## trigonal Zr3SSe5 in P3m1, #156, under 1 GPa pressure
GFN1-xTB (tight binding) results
remark: doubtful: it relaxed to a cell whose proportions differ from the given one's by over 8%
softest optical mode frequency at q = 0 (negative if unstable): 21.62 cm⁻¹

## BaAu2SnO2Se2 in C2
DFT (PBEsol) results
softest optical mode frequency at q = 0 (negative if unstable): 22.37 cm⁻¹
⟨ε_∞⟩: 5.832
polarization-averaged long-wavelength refractive index: 2.415

## B2NP in P-4m2
PBEsol+D4 results
softest optical mode frequency at q = 0 (negative if unstable): 255.6 cm⁻¹

## tetragonal SrAgGa3 in I4mm, #107
DFT (PBEsol) results
softest optical mode frequency at q = 0 (negative if unstable): 70.57 cm⁻¹
phonon-limited in-plane resistivity ρ_ab at 300 K: 13.47 uOhm cm
phonon-limited electrical resistivity ρ_c at 300 K: 19.09 uOhm cm
electron-phonon coupling constant λ: 0.472
average distance an electron travels between collisions at 300 K: 8.775 nm

## cubic MgTiCuZn in F-43m, #216, under 15 GPa pressure
r2SCAN meta-GGA results
softest optical mode frequency at q = 0 (negative if unstable): 160.4 cm⁻¹

## orthorhombic Mg2GaPN4 in Pmn2_1, #31
r2SCAN meta-GGA results
softest optical mode frequency at q = 0 (negative if unstable): 156.3 cm⁻¹
⟨ε_∞⟩: 4.359
polarization-averaged long-wavelength refractive index: 2.088

## monoclinic Li5GaO4 in P2/m, #10
DFT (PBEsol) results
softest optical mode frequency at q = 0 (negative if unstable): 139.1 cm⁻¹
⟨ε_∞⟩: 3.443
polarization-averaged long-wavelength refractive index: 1.855

## orthorhombic V5Mo3 in Pmm2, #25
DFT (PBEsol) results
softest optical mode frequency at q = 0 (negative if unstable): 141.8 cm⁻¹
electron-phonon coupling constant λ: 0.506
average distance an electron travels between collisions at 300 K: 5.483 nm